A 2D slab of monoclinic antimony phosphate (SbPO4) in #11 (1 layer) was studied in PBEsol+D3(BJ), where its ionization potential (IP) equals 6.42 eV.